Computed values

compound, symmetry, system, theory, ΔE relative to Pmm2 [meV per atom]
Pb2ZrTiO6, Pmm2, started as Pm, DFT-PBEsol, -0.02